Task: estimate the r2SCAN + spin-orbit coupling result for holes in Zn2GeSiN4 (P21).
Answer: Seebeck coefficient at 300 K and a carrier concentration of 1e+18 cm⁻³ 696 μV K⁻¹, Seebeck coefficient at 300 K and a carrier concentration of 1e+19 cm⁻³ 499 μV K⁻¹, Seebeck coefficient at 300 K and a carrier concentration of 1e+20 cm⁻³ 310 μV K⁻¹ and Seebeck coefficient at 300 K and a carrier concentration of 1e+21 cm⁻³ 154 μV K⁻¹

Q: What does HSE06 + spin-orbit coupling give for electrons in LiYMo2O8 (P-1) (remark: The electrons are so heavy that they may hop rather than move in bands, which the calculation assumes)?
A: The Seebeck coefficient at 300 K and a carrier concentration of 1e+18 cm⁻³ is -771 μV K⁻¹, the Seebeck coefficient at 300 K and a carrier concentration of 1e+19 cm⁻³ is -573 μV K⁻¹, the Seebeck coefficient at 300 K and a carrier concentration of 1e+20 cm⁻³ is -374 μV K⁻¹ and the Seebeck coefficient at 300 K and a carrier concentration of 1e+21 cm⁻³ is -175 μV K⁻¹.

Task: estimate the HSE06 + spin-orbit coupling result for mobile electrons in Cs₂Hg₃S₄ (Ibam).
Answer: Seebeck coefficient at 300 K and a carrier concentration of 1e+18 cm⁻³ -342 μV K⁻¹, Seebeck coefficient at 300 K and a carrier concentration of 1e+19 cm⁻³ -160 μV K⁻¹ and Seebeck coefficient at 300 K and a carrier concentration of 1e+20 cm⁻³ -44 μV K⁻¹

Task: estimate the HSE06 + spin-orbit coupling result for mobile electrons in Sn₂SeS (Pmn2₁).
Answer: Seebeck coefficient at 300 K and a carrier concentration of 1e+18 cm⁻³ -372 μV K⁻¹, Seebeck coefficient at 300 K and a carrier concentration of 1e+19 cm⁻³ -185 μV K⁻¹, Seebeck coefficient at 300 K and a carrier concentration of 1e+20 cm⁻³ -62 μV K⁻¹ and Seebeck coefficient at 300 K and a carrier concentration of 1e+21 cm⁻³ -38 μV K⁻¹

Task: estimate the r2SCAN + spin-orbit coupling result for holes in YScO2Te (P21/m).
Answer: Seebeck coefficient at 300 K and a carrier concentration of 1e+18 cm⁻³ 504 μV K⁻¹, Seebeck coefficient at 300 K and a carrier concentration of 1e+19 cm⁻³ 309 μV K⁻¹, Seebeck coefficient at 300 K and a carrier concentration of 1e+20 cm⁻³ 137 μV K⁻¹ and Seebeck coefficient at 300 K and a carrier concentration of 1e+21 cm⁻³ 28 μV K⁻¹

Task: estimate the r2SCAN + spin-orbit coupling result for electrons in ScAl3N4 (Cm).
Answer: Seebeck coefficient at 300 K and a carrier concentration of 1e+18 cm⁻³ -357 μV K⁻¹, Seebeck coefficient at 300 K and a carrier concentration of 1e+19 cm⁻³ -176 μV K⁻¹, Seebeck coefficient at 300 K and a carrier concentration of 1e+20 cm⁻³ -105 μV K⁻¹ and Seebeck coefficient at 300 K and a carrier concentration of 1e+21 cm⁻³ -75 μV K⁻¹

Task: estimate the HSE06 + spin-orbit coupling result for positive charge carriers (holes) in Ba(ClO₄)₂·3H₂O (P6₃/m) (remark: The holes are so heavy that they may hop rather than move in bands, which the calculation assumes).
Answer: Seebeck coefficient at 300 K and a carrier concentration of 1e+18 cm⁻³ 780 μV K⁻¹, Seebeck coefficient at 300 K and a carrier concentration of 1e+19 cm⁻³ 581 μV K⁻¹, Seebeck coefficient at 300 K and a carrier concentration of 1e+20 cm⁻³ 383 μV K⁻¹ and Seebeck coefficient at 300 K and a carrier concentration of 1e+21 cm⁻³ 186 μV K⁻¹

Q: What does r2SCAN + spin-orbit coupling give for mobile electrons in CsAuTe (Pmma)?
A: The Seebeck coefficient at 300 K and a carrier concentration of 1e+18 cm⁻³ is -390 μV K⁻¹, the Seebeck coefficient at 300 K and a carrier concentration of 1e+19 cm⁻³ is -200 μV K⁻¹ and the Seebeck coefficient at 300 K and a carrier concentration of 1e+20 cm⁻³ is -59 μV K⁻¹.

Q: What does HSE06 + spin-orbit coupling give for positive charge carriers (holes) in MgP₂ (Cmce)?
A: The Seebeck coefficient at 300 K and a carrier concentration of 1e+18 cm⁻³ is 453 μV K⁻¹, the Seebeck coefficient at 300 K and a carrier concentration of 1e+19 cm⁻³ is 259 μV K⁻¹, the Seebeck coefficient at 300 K and a carrier concentration of 1e+20 cm⁻³ is 103 μV K⁻¹ and the Seebeck coefficient at 300 K and a carrier concentration of 1e+21 cm⁻³ is 33 μV K⁻¹.

Task: estimate the HSE06 + spin-orbit coupling result for mobile electrons in LaTeCl (P4/nmm).
Answer: Seebeck coefficient at 300 K and a carrier concentration of 1e+18 cm⁻³ -377 μV K⁻¹, Seebeck coefficient at 300 K and a carrier concentration of 1e+19 cm⁻³ -189 μV K⁻¹ and Seebeck coefficient at 300 K and a carrier concentration of 1e+20 cm⁻³ -56 μV K⁻¹

Q: What does r2SCAN + spin-orbit coupling give for positive charge carriers (holes) in monoclinic CaGe₂O₅?
A: The Seebeck coefficient at 300 K and a carrier concentration of 1e+18 cm⁻³ is 714 μV K⁻¹, the Seebeck coefficient at 300 K and a carrier concentration of 1e+19 cm⁻³ is 516 μV K⁻¹, the Seebeck coefficient at 300 K and a carrier concentration of 1e+20 cm⁻³ is 319 μV K⁻¹ and the Seebeck coefficient at 300 K and a carrier concentration of 1e+21 cm⁻³ is 136 μV K⁻¹.

Task: estimate the r2SCAN + spin-orbit coupling result for mobile electrons in cubic GeSe (remark: The undoped crystal's own electrons and holes change the coefficient by 10 μV/K or more up to 10¹⁹ per cm³ at 300 K, up to 10¹⁹ at 600 K and up to 10²⁰ at 900 K, and the second set's often at heavier doping and lower temperature too. Those values, of which some even have their sign reversed, hang on the gap, and on giving electrons and holes the same relaxation time. r2SCAN usually makes a gap too narrow. HSE06 gives these bands a gap of 0.14 eV).
Answer: Seebeck coefficient at 300 K and a carrier concentration of 1e+18 cm⁻³ -19 μV K⁻¹, Seebeck coefficient at 300 K and a carrier concentration of 1e+19 cm⁻³ -196 μV K⁻¹, Seebeck coefficient at 300 K and a carrier concentration of 1e+20 cm⁻³ -102 μV K⁻¹ and Seebeck coefficient at 300 K and a carrier concentration of 1e+21 cm⁻³ -58 μV K⁻¹

Q: What does HSE06 + spin-orbit coupling give for mobile electrons in Ba₂Nb₆O₁₅(TeO₃)₂ (C2/m)?
A: The Seebeck coefficient at 300 K and a carrier concentration of 1e+18 cm⁻³ is -608 μV K⁻¹, the Seebeck coefficient at 300 K and a carrier concentration of 1e+19 cm⁻³ is -412 μV K⁻¹, the Seebeck coefficient at 300 K and a carrier concentration of 1e+20 cm⁻³ is -240 μV K⁻¹ and the Seebeck coefficient at 300 K and a carrier concentration of 1e+21 cm⁻³ is -99 μV K⁻¹.

Q: What does r2SCAN + spin-orbit coupling give for mobile electrons in Li₂UO₄ (Pnma) (remark: The electrons are so heavy that they may hop rather than move in bands, which the calculation assumes)?
A: The Seebeck coefficient at 300 K and a carrier concentration of 1e+18 cm⁻³ is -824 μV K⁻¹, the Seebeck coefficient at 300 K and a carrier concentration of 1e+19 cm⁻³ is -626 μV K⁻¹, the Seebeck coefficient at 300 K and a carrier concentration of 1e+20 cm⁻³ is -427 μV K⁻¹ and the Seebeck coefficient at 300 K and a carrier concentration of 1e+21 cm⁻³ is -226 μV K⁻¹.

Task: estimate the HSE06 + spin-orbit coupling result for mobile electrons in In₂Si₂O₇ (C2/m).
Answer: Seebeck coefficient at 300 K and a carrier concentration of 1e+18 cm⁻³ -371 μV K⁻¹, Seebeck coefficient at 300 K and a carrier concentration of 1e+19 cm⁻³ -184 μV K⁻¹ and Seebeck coefficient at 300 K and a carrier concentration of 1e+20 cm⁻³ -54 μV K⁻¹

Task: estimate the HSE06 + spin-orbit coupling result for mobile electrons in Zn₃Ta₂O₈ (C2/c).
Answer: Seebeck coefficient at 300 K and a carrier concentration of 1e+18 cm⁻³ -478 μV K⁻¹, Seebeck coefficient at 300 K and a carrier concentration of 1e+19 cm⁻³ -284 μV K⁻¹, Seebeck coefficient at 300 K and a carrier concentration of 1e+20 cm⁻³ -121 μV K⁻¹ and Seebeck coefficient at 300 K and a carrier concentration of 1e+21 cm⁻³ -64 μV K⁻¹

Task: estimate the HSE06 + spin-orbit coupling result for electrons in In2SeS (R3m).
Answer: Seebeck coefficient at 300 K and a carrier concentration of 1e+18 cm⁻³ -435 μV K⁻¹, Seebeck coefficient at 300 K and a carrier concentration of 1e+19 cm⁻³ -244 μV K⁻¹, Seebeck coefficient at 300 K and a carrier concentration of 1e+20 cm⁻³ -105 μV K⁻¹ and Seebeck coefficient at 300 K and a carrier concentration of 1e+21 cm⁻³ -50 μV K⁻¹

Task: estimate the r2SCAN + spin-orbit coupling result for electrons in Sr2InTaO6 (P21/c).
Answer: Seebeck coefficient at 300 K and a carrier concentration of 1e+18 cm⁻³ -518 μV K⁻¹, Seebeck coefficient at 300 K and a carrier concentration of 1e+19 cm⁻³ -325 μV K⁻¹, Seebeck coefficient at 300 K and a carrier concentration of 1e+20 cm⁻³ -159 μV K⁻¹ and Seebeck coefficient at 300 K and a carrier concentration of 1e+21 cm⁻³ -54 μV K⁻¹

Q: What does HSE06 + spin-orbit coupling give for mobile electrons in Sr₃ZnO₄ (Cmmm)?
A: The Seebeck coefficient at 300 K and a carrier concentration of 1e+18 cm⁻³ is -353 μV K⁻¹, the Seebeck coefficient at 300 K and a carrier concentration of 1e+19 cm⁻³ is -168 μV K⁻¹ and the Seebeck coefficient at 300 K and a carrier concentration of 1e+20 cm⁻³ is -48 μV K⁻¹.

Task: estimate the r2SCAN + spin-orbit coupling result for positive charge carriers (holes) in RbCdAuS₂ (Pcca).
Answer: Seebeck coefficient at 300 K and a carrier concentration of 1e+18 cm⁻³ 499 μV K⁻¹, Seebeck coefficient at 300 K and a carrier concentration of 1e+19 cm⁻³ 304 μV K⁻¹, Seebeck coefficient at 300 K and a carrier concentration of 1e+20 cm⁻³ 130 μV K⁻¹ and Seebeck coefficient at 300 K and a carrier concentration of 1e+21 cm⁻³ 44 μV K⁻¹

Q: What does HSE06 + spin-orbit coupling give for positive charge carriers (holes) in ZnBe₂S₃ (Fdd2)?
A: The Seebeck coefficient at 300 K and a carrier concentration of 1e+18 cm⁻³ is 550 μV K⁻¹, the Seebeck coefficient at 300 K and a carrier concentration of 1e+19 cm⁻³ is 356 μV K⁻¹, the Seebeck coefficient at 300 K and a carrier concentration of 1e+20 cm⁻³ is 185 μV K⁻¹ and the Seebeck coefficient at 300 K and a carrier concentration of 1e+21 cm⁻³ is 63 μV K⁻¹.

Q: What does r2SCAN + spin-orbit coupling give for holes in PrCuO2 (R-3m)?
A: The Seebeck coefficient at 300 K and a carrier concentration of 1e+18 cm⁻³ is 665 μV K⁻¹, the Seebeck coefficient at 300 K and a carrier concentration of 1e+19 cm⁻³ is 469 μV K⁻¹, the Seebeck coefficient at 300 K and a carrier concentration of 1e+20 cm⁻³ is 289 μV K⁻¹ and the Seebeck coefficient at 300 K and a carrier concentration of 1e+21 cm⁻³ is 180 μV K⁻¹.

Q: What does HSE06 + spin-orbit coupling give for positive charge carriers (holes) in CsPb(CO₃)F (P6̄m2)?
A: The Seebeck coefficient at 300 K and a carrier concentration of 1e+18 cm⁻³ is 526 μV K⁻¹, the Seebeck coefficient at 300 K and a carrier concentration of 1e+19 cm⁻³ is 330 μV K⁻¹, the Seebeck coefficient at 300 K and a carrier concentration of 1e+20 cm⁻³ is 153 μV K⁻¹ and the Seebeck coefficient at 300 K and a carrier concentration of 1e+21 cm⁻³ is 41 μV K⁻¹.

Task: estimate the HSE06 + spin-orbit coupling result for positive charge carriers (holes) in CdZnS₂ (P4̄m2).
Answer: Seebeck coefficient at 300 K and a carrier concentration of 1e+18 cm⁻³ 531 μV K⁻¹, Seebeck coefficient at 300 K and a carrier concentration of 1e+19 cm⁻³ 337 μV K⁻¹, Seebeck coefficient at 300 K and a carrier concentration of 1e+20 cm⁻³ 163 μV K⁻¹ and Seebeck coefficient at 300 K and a carrier concentration of 1e+21 cm⁻³ 65 μV K⁻¹

Task: estimate the HSE06 + spin-orbit coupling result for mobile electrons in BaAl₂Te₄ (P4/nbm).
Answer: Seebeck coefficient at 300 K and a carrier concentration of 1e+18 cm⁻³ -340 μV K⁻¹, Seebeck coefficient at 300 K and a carrier concentration of 1e+19 cm⁻³ -158 μV K⁻¹ and Seebeck coefficient at 300 K and a carrier concentration of 1e+20 cm⁻³ -58 μV K⁻¹

Q: What does r2SCAN + spin-orbit coupling give for electrons in Sr3YRhO6 (R-3c) (remark: The electrons are so heavy that they may hop rather than move in bands, which the calculation assumes)?
A: The Seebeck coefficient at 300 K and a carrier concentration of 1e+18 cm⁻³ is -780 μV K⁻¹, the Seebeck coefficient at 300 K and a carrier concentration of 1e+19 cm⁻³ is -582 μV K⁻¹, the Seebeck coefficient at 300 K and a carrier concentration of 1e+20 cm⁻³ is -384 μV K⁻¹ and the Seebeck coefficient at 300 K and a carrier concentration of 1e+21 cm⁻³ is -193 μV K⁻¹.

Task: estimate the r2SCAN + spin-orbit coupling result for mobile electrons in zinc-blende GaN.
Answer: Seebeck coefficient at 300 K and a carrier concentration of 1e+18 cm⁻³ -272 μV K⁻¹, Seebeck coefficient at 300 K and a carrier concentration of 1e+19 cm⁻³ -106 μV K⁻¹ and Seebeck coefficient at 300 K and a carrier concentration of 1e+20 cm⁻³ -28 μV K⁻¹

Q: What does HSE06 + spin-orbit coupling give for mobile electrons in ReO₂F₃ (P2₁/c) (remark: The electrons are so heavy that they may hop rather than move in bands, which the calculation assumes)?
A: The Seebeck coefficient at 300 K and a carrier concentration of 1e+18 cm⁻³ is -795 μV K⁻¹, the Seebeck coefficient at 300 K and a carrier concentration of 1e+19 cm⁻³ is -597 μV K⁻¹, the Seebeck coefficient at 300 K and a carrier concentration of 1e+20 cm⁻³ is -398 μV K⁻¹ and the Seebeck coefficient at 300 K and a carrier concentration of 1e+21 cm⁻³ is -198 μV K⁻¹.

Q: What does r2SCAN + spin-orbit coupling give for electrons in Cu2CdSnSe2S2 (C2) (remark: The undoped crystal's own electrons and holes change the coefficient by 10 μV/K or more up to 10¹⁸ per cm³ at 600 K and up to 10¹⁹ at 900 K, and the second set's often at heavier doping and lower temperature too. Those values hang on the gap, and on giving electrons and holes the same relaxation time. r2SCAN usually makes a gap too narrow. HSE06 gives these bands a gap of 0.83 eV)?
A: The Seebeck coefficient at 300 K and a carrier concentration of 1e+18 cm⁻³ is -132 μV K⁻¹ and the Seebeck coefficient at 300 K and a carrier concentration of 1e+19 cm⁻³ is -57 μV K⁻¹.

Task: estimate the r2SCAN + spin-orbit coupling result for positive charge carriers (holes) in alpha-cristobalite SiO₂.
Answer: Seebeck coefficient at 300 K and a carrier concentration of 1e+18 cm⁻³ 604 μV K⁻¹, Seebeck coefficient at 300 K and a carrier concentration of 1e+19 cm⁻³ 407 μV K⁻¹, Seebeck coefficient at 300 K and a carrier concentration of 1e+20 cm⁻³ 224 μV K⁻¹ and Seebeck coefficient at 300 K and a carrier concentration of 1e+21 cm⁻³ 125 μV K⁻¹

Task: estimate the HSE06 + spin-orbit coupling result for positive charge carriers (holes) in κ-Ga₂O₃ (remark: The holes are so heavy that they may hop rather than move in bands, which the calculation assumes).
Answer: Seebeck coefficient at 300 K and a carrier concentration of 1e+18 cm⁻³ 736 μV K⁻¹, Seebeck coefficient at 300 K and a carrier concentration of 1e+19 cm⁻³ 537 μV K⁻¹, Seebeck coefficient at 300 K and a carrier concentration of 1e+20 cm⁻³ 340 μV K⁻¹ and Seebeck coefficient at 300 K and a carrier concentration of 1e+21 cm⁻³ 148 μV K⁻¹

Task: estimate the r2SCAN + spin-orbit coupling result for mobile electrons in CaAl2Si2-type BaMg₂As₂.
Answer: Seebeck coefficient at 300 K and a carrier concentration of 1e+18 cm⁻³ -525 μV K⁻¹, Seebeck coefficient at 300 K and a carrier concentration of 1e+19 cm⁻³ -329 μV K⁻¹, Seebeck coefficient at 300 K and a carrier concentration of 1e+20 cm⁻³ -148 μV K⁻¹ and Seebeck coefficient at 300 K and a carrier concentration of 1e+21 cm⁻³ -41 μV K⁻¹